When H diffusion along the Σ9 (221)[1-10] symmetric tilt grain boundary in fcc Cu is calculated with PBEsol (remark: the same calculation in r2SCAN missed its lab check), the hydrogen interstitial migration energy in the [1-10] direction is 0.12 eV and the hydrogen interstitial migration energy in the [11-4] direction is 0.48 eV.